At the transition-state theory on r2SCAN+rVV10 level, the reaction Zn(C2H5)2(g) → ZnC2H5* + C2H5* (dissociative adsorption; ZnC2H5 goes to the P atom and C2H5 to the In atom) at two bonded surface atoms (bare In and bare P) on clean (111)A surface of InP with 2×2 reconstruction (cell cross-section 1.80 nm² parallel to the surface) (remark: this method missed its lab check on barriers) shows a log₁₀ of the first-order rate constant for reaction from the adsorbed state, in s⁻¹, at 400 °C of 11.5, a log₁₀ of the first-order rate constant for reaction from the adsorbed state, in s⁻¹, at 550 °C of 11.6 and a log₁₀ of the first-order rate constant for reaction from the adsorbed state, in s⁻¹, at 700 °C of 11.7.
At the PBE0-D3(BJ)//ωB97X-D3(BJ) level, the gas-phase dissociation Zr(MeCp)2Me(OMe) → Zr(MeCp)2Me + OCH3 (remark: not checked against measurements) shows a bond dissociation energy D_0 of 4.14 eV.